First-principles data

HSE06 gives Ba2SrZn [Cmm2] a density of states within about 0.4 eV of the Fermi energy of 1.008 states/eV per atom.